Ta2NbSbO10 (space group Pm, monoclinic) (+1% axial strain in the [100] direction) was studied in PET-OMAD-S (machine-learned potential), where its average volume per atom equals 14 Å³/atom.